tetragonal Tm2Co3PtSi4 (P-4m2) by DFT-PBE → lattice constant a 3.896 Å, c-axis length 9.862 Å
CuZnSTe (R3m) by DFT-PBEsol → E_f -0.35 eV per atom
Mn3FePd3Ni (Imm2), +1.5% uniaxial strain along [100] by PET-OMat-S (machine-learned potential) (remark: not the ground state) → average volume per atom 14.2 Å³ per atom
KLi2PS4 (I-42m) by HSE06@PBE → calculated direct band gap 3.590 eV
cubic ordered NaBr0.75Cl0.25 (Pm-3m), external pressure of 0.5 GPa by GW (G0W0 from PBEsol) → calculated bandgap 6.99 eV
Ta3NbTi2C6 (Pm), +1.5% biaxial strain in the (001) plane by SevenNet-l3i5 (machine-learned potential) → strain energy 7.620 meV per atom, average in-plane normal stress (+ tensile, − compressive) 7.320 GPa
Ba2TiSnO6 (Pmm2), +0.5% biaxial strain in the (010) plane by DFT-PBEsol (remark: doubtful) → directionally averaged hole effective mass (harmonic mean) 1.076 mₑ
Co2WMoO8 (P2), -2.4% uniaxial strain along [100] by DFT-PBE → largest single-site spin moment (m_max) 2.543 Bohr magnetons, strain energy 3.150 meV per atom, uniaxial stress (+ tensile, − compressive) -3.575 GPa
ε-iron, +1.5% (10-10) biaxial strain by DFT-PBE (remark: doubtful; without LO-TO splitting) → highest Γ-point phonon frequency 296 cm⁻¹
monoclinic PtCo3Ge2Si2 (Pm), external pressure of 12 GPa by DFT-r2SCAN (remark: doubtful: the average over energy may be far from the value at the Fermi level itself, and can even change the other way) → density of states within about 0.2 eV of the Fermi energy 0.304 states/eV per atom
tetragonal CoNiCu (I4mm), -2% (100) biaxial strain by DFT-PBEsol → magnetization M 0.71 μB/atom
rhombohedral Sr2N (strontium subnitride) (R-3m), in the unit cell of Ca2N by DFT-r2SCAN → density of states within about 0.2 eV of the Fermi energy 0.317 states/eV per atom, mean Fermi speed 4.620 10⁵ m/s
orthorhombic BaSrSn2S6 (Imm2) by LAK (remark: doubtful: it includes the strain energy of another functional's geometry) → E_f -1.20 eV per atom
trigonal MoAlGe (P3212), +2.4% (0001) biaxial strain by SCAN → average volume per atom 15.3 Å³ per atom
L11 NiCu by DFT (LDA) → mass per unit volume 9.740 g/cc, mean distance to the closest neighbouring atom 2.446 Å, lattice constant a 2.446 Å, c-axis length 12.06 Å, ⟨d_NN⟩ (Cu site, 12-fold coordination) 2.452 Å
trigonal ScCu2InO4 (P-3m1), +3% (0001) biaxial strain by DFT-r2SCAN → average in-plane normal stress (+ tensile, − compressive) 5.932 GPa